DFT results

compound, symmetry, system, functional, remark, ¹³C hyperfine tensor eigenvalue with the smallest absolute value [MHz], A(¹³C) principal value (second largest in magnitude) [MHz], largest-magnitude principal component of the carbon-13 HFC tensor [MHz], core-polarization contribution to the ¹³C isotropic hyperfine coupling constant [MHz]
wurtzite aluminum nitride, -, "pair made of substitutional carbon on the nitrogen site and hydrogen at an interstitial site, charge -1, spin 1/2, about Cs symmetry, nucleus: C with 1 H at 1.76 Å and 4 Al at 1.91 to 1.96 Å, part of the defect, 1.76 Å from the atom with the most spin", HSE06 hybrid DFT, this charge is never the stable one, 84.8, 85.4, 154, -24.4
4H-silicon carbide, P6_3mc, "pair made of substitutional oxygen on the carbon site and a silicon monovacancy, 4H polytype, charge -1, spin 1/2, on the hexagonal site of C and the quasi-cubic site of Si, about C1 symmetry, nucleus: C with 4 Si at 1.88 to 1.90 Å, 2.92 Å from the atom with the most spin", HSE06 hybrid DFT, -, 16.2, 16.3, 28.2, -3.77
cubic C (carbon), Fd-3m, "substitutional fluorine impurity, charge -2, spin 1/2, about Cs symmetry, nucleus: C with 4 C at 1.48 to 1.56 Å, 1.48 Å from the atom with the most spin, mean of 2 alike", HSE06 hybrid DFT, -, -21.4, -23.8, -24.8, 3.05
β-silicon nitride, P6_3/m, "pair made of substitutional carbon on the silicon site and substitutional oxygen on the nitrogen site, charge -2, spin 1/2, on the N site with 3 Si at a mean 1.74 Å, about C1 symmetry, nucleus: C with 2 N at 1.45 to 1.46 Å and 1 Si at 1.95 Å, part of the defect and with the most spin", HSE06 hybrid DFT, -, 99.5, 100, 330, -88.9
diamond cubic silicon, Fd-3m, "pair made of a substitutional carbon impurity and chromium at an interstitial site, charge 0, spin 2, about Cs symmetry, nucleus: C with 3 Si at 1.91 to 1.94 Å and 1 Cr at 2.08 Å, part of the defect, 2.08 Å from the atom with the most spin", HSE06 hybrid DFT, "rough, as it's sensitive to the k-mesh", -13.0, -13.2, -20.1, 2.48
alpha-quartz SiO2, P3221, "C on Si's site next to a vacancy of Si, charge -3, spin 1/2, about C1 symmetry, nucleus: C with 3 O at 1.20 to 1.35 Å, part of the defect, 6.07 Å from the atom with the most spin", HSE06 hybrid DFT, "HSE06, which gave the structure, may spread the hole too far", -0.04, -0.09, 0.13, 0.00
α-Al2O3, R-3c, "C on O's site, charge +3, spin 1/2, about C1 symmetry, nucleus: C with 2 O at 1.41 to 1.43 Å and 2 Al at 2.16 to 2.18 Å, part of the defect and with the most spin", HSE06 hybrid DFT, -, 43.7, 47.1, 261, -80.9
zinc-blende SiGe, F-43m, "C on Si's site next to a vacancy of Si, an ordered alloy, charge +1, spin 1/2, about Cs symmetry, nucleus: C with 4 Ge at 2.07 to 2.09 Å, part of the defect, 2.07 Å from the atom with the most spin", HSE06 hybrid DFT, sensitive to the k-mesh, 21.9, 22.7, 37.8, -5.04